Q: What does r2SCAN+rVV10 give for the etch step *ZnCl + HCl(g) → *ZnCl-Cl + H (on 1 O) (HCl splitting its H-Cl bond; once the site has reacted with 1 HCl) on unpassivated surface of amorphous InGaZnO4 (at a site with one Zn that starts bonded to O at 1.96, O at 1.97, O at 2.05 and Cl at 2.30 Å, 1.16 nm² cell) (remark: one patch of a glass that a learned potential made; the reference surface relaxed to a lower form)?
A: The Zn-Cl distance at the transition state (a bond that the reaction forms) is 2.90 Å, the scissile Cl–H bond length in the transition structure is 1.44 angstrom and the lower limit for the imaginary reaction-coordinate frequency of the activated complex is 220 cm⁻¹.